ErRu2H5 [Cmmm]
functional: r2SCAN
E_form: -0.25 eV per atom